Calculated properties

When the reactant complex of the gas-phase protolysis TaH3Cp2 + HBr → TaH2Cp2Br + H2 (multiplicity: singlet) is calculated with ωB97X-D3(BJ), the H-H distance (bond that the reaction forms) is 1.44 Å and the H-H Mayer bond order (bond that the reaction forms) is 0.11.

When the reactant complex of the gas-phase protolysis WH2Cp2 + HBr → WHCp2Br + H2 (multiplicity: singlet) is calculated with ωB97X-D3(BJ), the H-H distance (bond that the reaction forms) is 1.64 Å and the H-H Mayer bond order (bond that the reaction forms) is 0.04.

We ran ωB97X-D3(BJ) on the activated complex in the gas-phase protolytic reaction between GeH₄ and HN(CH₃)₂ that yields GeH₃N(CH₃)₂ and H₂ (along the singlet reaction coordinate) and found that its H-H distance (forming bond) is 1.19 Å and its H-H Mayer bond order (forming bond) is 0.51.

We ran ωB97X-D3(BJ) on the transition state of the gas-phase protolysis SiH(N(CH3)2)3 + HBr → SiBr(N(CH3)2)3 + H2 (along the singlet reaction coordinate) and found that its H-H distance (forming bond) is 0.81 Å and its H-H Mayer bond order (forming bond) is 0.65.